DFT results

compound & system & theory & remark & energy relative to the bulk rock salt (Fm-3m) phase and free H2O at 0 K [meV per cation] \\
\hline
unsupported (110) nanosheet of 10 cation layers taken from cubic rock-salt MgO (Fm-3m) & 2×2 lateral supercell (A = 50 Å²), top and bottom surfaces each carrying 5 H$_2$O & r2SCAN+rVV10 & not checked against measurements & -105.3 \\